DFT results

Within vdW-DF2, SiBr$_4$ on the bare tungsten (110) surface (coverage 0.88 per nm², reacted: split into SiBr (on W) and 3 × Br (on W), 3 Br-Si bonds opened) is found to have a shortest Si(adsorbate)-W(surface) bond length of 2.48 angstrom.